Within r2SCAN, MoPd₂ (100) [Cmcm] (t_film = 8.2 Å) is found to have a surface energy γ of 2.36 J/m².